α-cristobalite SiO$_{2}$(101) slab bearing 4.9 NH$_{2}$ per square nanometer of surface, band of the N-H stretch of NH2 bonded to Hf and Si (the lower in wavenumber of 2 such; one mode per cell) at the reacting site after the step N-H* + HfCl4 → N-HfCl3* + HCl, 1.6 nm² surface cell; rev-vdW-DF2 (remark: such values missed their lab check in r2SCAN+rVV10; one of several forms of this termination; the product may have lower forms); harmonic wavenumber: 3267 cm-1
Si(100)-(2×1), with one H on each dimer atom, band of the umbrella of CH3 bonded to N (one mode per cell) at the reacting site after the step Si-H* + Hf(NEtMe)4 → Si-NEtMe* + HfH(NEtMe)3, 1.2 nm² cell; PBEsol (remark: the product may have lower forms); harmonic wavenumber: 1376 cm-1
m-hafnium(IV) oxide, N at an interstitial site, charge +1, C1 symmetry, local vibrational mode: the only one; RPBE at r2SCAN's lattice (remark: its lab check passed, but had no case like this); harmonic wavenumber: 840 cm-1
β-Si$_{3}$N$_{4}$(0001) surface terminated with 6.0 NH$_{2}$ and 6.0 NH per nm², band of the bend of NH bonded to two Si (the 4th highest in wavenumber of 4 such; one mode per cell) at the reacting site after the step N-H* + Si(nPr)Cl3 → N-Si(nPr)Cl2* + HCl, 1.5 nm² surface cell; rev-vdW-DF2 (remark: such values missed their lab check in r2SCAN+rVV10; the product may have lower forms); harmonic wavenumber: 937 cm-1